r2SCAN run on MgRuSn4 (I4/mcm) finished: mismatch between the occupied Ru d states and those of Pd = 0.56 eV